diamond cubic Si [Fd-3m], In on Si's site next to interstitial O, charge 0, Cs symmetry, local vibrational mode: the 2nd highest of 2, mostly of atoms other than the defect's O by r²SCAN -> share of the mode's kinetic energy (on a Si 1.63 Å from the defect's O) 0.49, share of the mode's kinetic energy (on a Si 1.62 Å from the defect's O) 0.42, share of the mode's kinetic energy (on the defect's O) 0.06
monoclinic HfO2 [P21/c], Al on Hf's site next to interstitial H, charge 0, C1 symmetry, local vibrational mode: the 2nd highest of 2, a bend or wag of H across its bond to O by r²SCAN -> share of the mode's kinetic energy (on the defect's H) 0.93, share of the mode's kinetic energy (on the defect's Al) 0.02